First-principles data

RPBE//r2SCAN+rVV10 predicts that the etch step (*O)2SiF2 + HF(g) + H2O(g) → (*O)SiF3 + *OH + H2O(g) (HF breaking the Si-O back bond, with H2O as the proton's relay) on amorphous SiO2 with an OH coverage of 4.1 nm⁻² (initial Si site coordination: 2 F at 1.58/1.58 Å + 2 O at 1.59/1.61 Å, A_cell = 1.45 nm²) (remark: r2SCAN+rVV10 missed its lab check on barriers; one patch of a glass that a learned potential made; one site of one small amorphous model; the reference surface relaxed to a lower form; the surface is metastable, as it has a lower form) has an activation barrier (from the adsorbed state) of 1.04 eV, a transition-state energy (relative to the separated reactants) of 0.39 eV and a reverse barrier (from an intermediate) of 0.63 eV.
LDA on r2SCAN+rVV10 geometries predicts that w-ZnS with a 180° domain wall on (31-40) (array of kinks spaced 3.5 cells apart on an IDB*, wall moves as the kinks move, -4% equibiaxial strain in the (0001) plane) (remark: not checked against measurements) has a wall energy of 265.3 mJ/m² and a barrier for the whole wall to move one step of 100.0 mJ/m².
r2SCAN on r2SCAN+rVV10 geometries gives an O atom (in C5O5W; bonded to C, and to Co of the surface; O-C 1.22 Å, O-surface Co 2.09 Å) of reacted W(CO)6 (split into C5O5W (on Co) and CO (on Co)) on adsorbate-free Co(0001) (surface concentration Γ = 1.19 nm⁻²) (remark: other products may be lower) a Bader charge of O (ground state) of -1.14 e, a Bader charge of O (with the core hole, counting its charge) of -0.77 e and an adsorbate's gain of Bader electrons with the core hole (which overstates the charge transfer) of 0.90.
r2SCAN+rVV10 predicts that zinc- and tantalum-codoped wurtzite AlN, with 8.33% and 4.17% of cation sites occupied, respectively (zero stress, one Al42Zn4Ta2N48 special quasirandom structure (SQS)) has a mean Born effective charge of N (perpendicular to c) of -2.56 e and a mean Born effective charge of N (along c) of -2.72 e.
HSE gives oxygen vacancy near the SiO2/GaN(1-100) interface (layer: amorphous SiO2, distance from interface 2: 5.4 Å, bonded atoms: 2 Si) (remark: one site in one model) a net spin moment (charge state +1) of 1 μB, a shortest distance across the vacancy, Si-Si (charge state +1) of 3.00 Å and a largest Hirshfeld spin of one atom, on Si (charge state +1) of 0.34 μB.
ωB97M-V//r2SCAN+rVV10 gives Si(OEt)4 adsorbed on Si(100)-(2×1), with one H on each dimer atom (undissociated, 0.85 molecules/nm²) (remark: not checked against measurements) an adsorption energy (negative if bound) of -0.69 eV.
HISS predicts that interstitial H in non-crystalline In-Zn oxide of metal ratio In:Zn = 5:1 (site mean, EF set to the CBM, μ = ½E(H2)) (remark: a learned potential made the glass; not checked against measurements; some of its traps are shallow in r2SCAN, and may ionise in a larger cell) has a formation energy (charge -1) of 0.77 eV.
r²SCAN predicts that the (112) coherent twin boundary in Ta (Im-3m, no. 229) (with in-plane displacement from the ideal configuration, biaxial strain ε∥ = +2%) (remark: rough) has an expansion normal to the fault of 0.04 Å.
scalar-relativistic PBE0 gives an isolated neutral Tc–W atom pair (state: lowest found, energy reference: free atoms) (remark: not checked against measurements) an interaction energy (0.8 Å apart) of 625.4 eV, an interaction energy (0.9 Å apart) of 365.9 eV and an interaction energy (1 Å apart) of 215.5 eV.
HSE06 ΔSCF gives a Hf atom (bonded to 7 O at 2.04 to 2.43 Å; 2.5 Å from the defect's centre; 0.7 Å into the monoclinic HfO2 from the interface) at interstitial H (charge +1; 0.4 Å into the amorphous SiO2 from the interface) in a stack of amorphous SiO2 with a monoclinic HfO2(001) overlayer (remark: atoms' shifts narrowly missed their lab check; one small model of the interface; the frozen core made Hf's shifts 21% too large in test molecules) a core-level Hf 4f binding-energy shift (relative to the same atom without the defect) of 0.76 eV.
r²SCAN gives antipolar orthorhombic (Pbca) HfO2 where Sn occupies 6.25% of the cation sites and uncompensated vacancies occupy 3.12% of the O sites (zero stress, one Hf30Sn2O62 special quasirandom structure (SQS)) (remark: not checked against measurements) a shortest edge of the pseudocubic cell of 4.989 Å, a middle edge of the pseudocubic cell of 5.088 Å and a longest edge of the pseudocubic cell of 5.236 Å.
HSE06-D3//r2SCAN+rVV10 predicts that HCl adsorbed on a freestanding MoS2 monolayer with one S vacancy per 16 top-layer S sites (undissociated, 0.72 molecules/nm²) (remark: not checked against measurements) has an adsorption energy (negative if bound) of -0.33 eV.
HSE06 on r2SCAN geometries gives an O atom (bonded to 3 Ga; 2.89 Å from the defect) at an O vacancy holding one H (charge +1; as H on metal; the missing O was bonded to 2 Ga and 1 Zn; nearest metals Ga at 1.9 Å, Ga at 2.0 Å, Ga at 3.2 Å, Ga at 3.3 Å and Zn at 3.5 Å) in Ga-Zn-O in the amorphous phase (Ga:Zn at. ratio 5:1) (remark: such values missed their lab check; a learned potential made the glass) a quadrupole coupling C_Q of ¹⁷O of 6.21 MHz.
scalar-relativistic r2SCAN predicts that an isolated neutral Mn–Cs atom pair (in the lowest electronic state located) has an energy of the next electron configuration found above the lowest (3.25 Å apart) of 0.11 eV.
PBE0-D3(BJ)//ωB97X-D3(BJ) gives the gas-phase ion-pair formation e⁻ + HfClBr → HfBr⁺ + Cl⁻ + e⁻ (remark: not checked against measurements) a thermochemical threshold energy at 0 K of 8.61 eV.
HISS predicts that V_O + F near the interface of a-HfO2 on a-In2O3 (depth in a-In2O3 = 6.5 Å, relative to interface 1) (remark: one site in one model; a lower structure may be missing; not checked against measurements) has a binding energy (positive if bound) relative to a free F atom (Fermi level at the VBM of amorphous In2O3) of 2.75 eV, a binding energy (positive if bound) relative to a free F atom (Fermi level at mid-gap of amorphous In2O3) of 4.23 eV and a binding energy (positive if bound) relative to a free F atom (Fermi level at the CBM of amorphous In2O3) of 5.71 eV.
harmonic transition-state theory on r2SCAN+rVV10//rev-vdW-DF2 gives the reaction of adsorbed NH3 with adsorbed F to give adsorbed NH2 and adsorbed HF on Al-terminated γ-TiAl(110) (remark: the same calculation in rev-vdW-DF2 missed its lab check on barriers; a lower minimum lies just before the saddle; the slab's lower magnetic state isn't used) a log10 of the forward rate constant in s⁻¹ (200 °C, per site at unit coverages) of -4.6, a log10 of the forward rate constant in s⁻¹ (300 °C, per site at unit coverages) of -1.6 and a log10 of the forward rate constant in s⁻¹ (400 °C, per site at unit coverages) of 0.5.
r²SCAN predicts that Si–vacancy pair on the Ti sublattice in Ti5Si3 (P63/mcm, no. 193) (remark: this method missed its lab check on diffusion in compounds; a lower path may exist; uses lower magnetic states in which it wasn't relaxed) has a migration barrier (in the basal plane) of 2.86 eV, an activation energy of diffusion, formation plus migration (in the basal plane, stoichiometric crystal at 300 °C) of 8.99 eV, a migration barrier counted from the lowest metastable state on its path (in the basal plane) of 2.75 eV, a migration barrier (along c) of 1.84 eV and an activation energy of diffusion, formation plus migration (along c, stoichiometric crystal at 300 °C) of 7.96 eV.
rev-vdW-DF2 on r2SCAN+rVV10 geometries predicts that one Ti atom on free-standing monolayer 1H-MoS2 with Nb in place of one Mo (remark: the same calculation in r2SCAN+rVV10 missed its lab check) has a binding energy (at its deepest site, against the free atom, positive if bound) of 4.19 eV, an energy relative to the free atom (at the transition state for passing through) of -1.14 eV, an energy relative to an adatom on the pristine sheet (at its deepest site) of -1.47 eV and an energy relative to an adatom on the pristine sheet (at the transition state for passing through) of 1.58 eV.
r²SCAN gives an O atom (bonded to 1 In and 2 Ga; 3.99 Å from the defect) at interstitial H (charge -1; as H on metal; nearest metals Ga at 1.5 Å, Ga at 2.1 Å, In at 2.8 Å, Ga at 2.8 Å and In at 2.9 Å) in In-Ga-O in the amorphous phase (In:Ga at. ratio 1:2) (remark: such values missed their lab check; a learned potential made the glass; usually not the lowest form at this charge) a quadrupole coupling C_Q of ¹⁷O of -3.42 MHz and a field-gradient asymmetry η of 0.69.
r2SCAN+rVV10 predicts that the reaction O-H* + Ta(NMe2)5 → O-Ta(NMe2)4* + HNMe2 (Ta(NMe2)5 = pentakis(dimethylamido)tantalum) on OH-covered Cu2O(100) (5.6 bridging OH per nm²), a model for native Cu oxide (1.43 nm² periodic slab model) has a Bader charge of the reacting O atom at the transition state of -1.23 e, a Bader charge of the reacting H atom at the transition state of 0.56 e, a Bader charge of the reacting Ta atom at the transition state of 2.71 e and a Bader charge of the reacting N atom at the transition state of -1.23 e.
scalar-relativistic MP2 predicts that an isolated neutral H–Se atom pair (state: lowest found, energy reference: free atoms) (remark: not checked against measurements) has an interaction energy (0.25 Å apart) of 439.0 eV, an interaction energy (0.3 Å apart) of 287.8 eV, an interaction energy (0.35 Å apart) of 199.1 eV, an interaction energy (0.4 Å apart) of 143.8 eV, an interaction energy (0.45 Å apart) of 107.0 eV and an interaction energy (0.5 Å apart) of 81.01 eV.
PBEsol on r2SCAN geometries predicts that a single interstitial Ti atom in a-Ti42Si8N50 (relaxation started from the biggest holes in the network, averaged over sites) (remark: not checked against measurements; a learned potential made the glass) has a solution energy (against bulk Ti) of -2.05 eV.
a collision-limit estimate on PBE0-D3(BJ) predicts that the gas-phase reaction [TaF5]2 → 2 TaF5 (remark: not checked against measurements) has a log10 of an upper bound on the high-pressure rate constant in s⁻¹ (200 °C) of 9.1, a log10 of an upper bound on the high-pressure rate constant in s⁻¹ (300 °C) of 10.7 and a log10 of an upper bound on the high-pressure rate constant in s⁻¹ (400 °C) of 11.9.